Calculated properties

Ca₃BN₃ (P4/mmm), O_N center, site 1c at 0.5 0.5 0, in the growth that favours it most
functional: r²SCAN with HSE06 band edges
E_f(q = 0, EF = E_VBM): 0.07 eV

Ca₂Ni₄RuGe₃ (P4̄m2)
functional: r²SCAN + spin-orbit coupling
Ru orbital moment for magnetization along the c axis: 0.031 μB
Ru orbital magnetic moment (spin quantization axis along a): 0.042 μB

Cd5ZnO6 (C2/m)
functional: DFT (r2SCAN)
square root of the a-axis mean-square displacement of O at 298 K: 0.091 Å
r.m.s. amplitude of vibration of oxygen parallel to the b axis at 298 K: 0.091 Å
root-mean-square displacement of oxygen along the c axis at 298 K: 0.092 Å

Ba4MgSbO8 (Cmmm)
functional: DFT (r2SCAN)
absolute value of the nuclear quadrupole coupling constant of antimony: 16.8 MHz
highest-frequency Sb NQR line: 4.93 MHz

MnZnGa (Cmcm)
functional: r²SCAN + spin-orbit coupling
Mn orbital moment for magnetization along [0 1 0.03]: 0.012 μB
Mn orbital magnetic moment (spin quantization axis along a): 0.008 μB

Ca₂OsIO₆ (C2/m)
functional: DFT (r2SCAN)
absolute value of the nuclear quadrupole coupling constant of osmium: 673 MHz
highest-frequency Os NQR line: 339 MHz

Ni5Sb2 (C2/m)
functional: DFT (r2SCAN)
width of the hyperbolic region: 0.00 eV

Y₃CTe (Cmcm)
functional: DFT (r2SCAN)
electronic DOS g(EF): 0.46 per eV per atom
Sommerfeld constant without mass enhancement: 5.40 mJ/(mol K²)

ZnWO₄ (P2/c), Cl_O center, site 4g at 0.24 0.12 0.6, in the growth that favours it most
functional: r²SCAN with HSE06 band edges
E_f(q = +1, EF = E_VBM): -1.35 eV

Hf₃ZrO₈ (I4̄2m), Ho_Zr center, in the growth that favours it most
functional: r²SCAN with HSE06 band edges
formation energy for EF in the middle of the band gap: -0.59 eV

K2OsO2Br4 (I4/mmm)
functional: r²SCAN+rVV10
absolute value of the nuclear quadrupole coupling constant of osmium: 1586 MHz
highest-frequency Os NQR line: 793 MHz

Al₄TiO₈ (C2/m), Gd_Ti center, in the growth that favours it most
functional: r²SCAN with HSE06 band edges
remark: further charges may be stable
E_f(q = 0, EF = E_VBM): 3.82 eV
E_f(q = -1, EF = E_VBM): 5.43 eV

HgMnGa4S8 (P-4)
functional: DFT (r2SCAN)
electric field gradient Vzz at Hg: 6.31 ×10²¹ V/m²
ηQ(Hg): 0.00
absolute value of the nuclear quadrupole coupling constant of mercury: 59.1 MHz
highest-frequency Hg NQR line: 29.5 MHz

AuAsTeO₆ (P3̄1c)
functional: DFT (r2SCAN)
electric field gradient Vzz at Au: -7.41 ×10²¹ V/m²
ηQ(Au): 0.00
absolute value of the nuclear quadrupole coupling constant of gold: 98.0 MHz
highest-frequency Au NQR line: 49.0 MHz

Ca₃AlGe₂ (Pnma)
functional: DFT (r2SCAN)
electronic DOS g(EF): 0.13 per eV per atom
Sommerfeld constant without mass enhancement: 1.86 mJ/(mol K²)

Rb₄RuO₅ (C2)
functional: DFT (r2SCAN)
net magnetic moment μ: 0.00 μB/atom

Ca2CrMoO6 (P21/c)
functional: r²SCAN+U
mean spin splitting ⟨ΔEs⟩ of the filled bands (topmost 1 eV): 0.018 eV
avg. spin splitting (CBM to CBM + 1 eV): 0.022 eV

AlPSe₄ (P4̄2c), mobile holes (h⁺)
functional: HSE06 + spin-orbit coupling
thermoelectric power (TEP) at 300 K with doping of 1e+18 per cubic centimetre: 480 μV/K
thermoelectric power (TEP) at 300 K with doping of 1e+19 per cubic centimetre: 285 μV/K
thermoelectric power (TEP) at 300 K with doping of 1e+20 per cubic centimetre: 120 μV/K
thermoelectric power (TEP) at 300 K with doping of 1e+21 per cubic centimetre: 63 μV/K

Ni₃Ir (Pmm2)
functional: r²SCAN + spin-orbit coupling
Ir orbital moment for magnetization along the c axis: 0.113 μB
μ_orb of Ir (spins ∥ b): 0.080 μB

Y₃Pt₂Ge₄ (C2/m)
functional: DFT (r2SCAN)
electric field gradient Vzz at Pt: 26.8 ×10²¹ V/m²
ηQ(Pt): 0.21

ceria (CeO₂) (Fm3̄m), Nb_Ce center, in the growth that favours it most
functional: r²SCAN with HSE06 band edges
remark: further charges may be stable
E_f(q = +1, EF = E_VBM): -1.85 eV

BaPr₂FeS₅ (I4/mcm)
functional: hybrid DFT (HSE06)
remark: 4f levels left out
theoretical Eg: 1.65 eV

ZrSiTe (P4/nmm), electrons
functional: HSE06 + spin-orbit coupling
thermoelectric power (TEP) at 600 K with doping of 1e+20 per cubic centimetre: -9 μV/K
thermoelectric power (TEP) at 600 K with doping of 1e+21 per cubic centimetre: -4 μV/K

GaAsO₄(011̄2) covered by WC(112̄0)
functional: r²SCAN+rVV10 with HSE06 band edges
remark: this method failed a lab check: a barrier's change between two metals on one substrate
electron barrier height: 0.96 eV
hole barrier height: 4.35 eV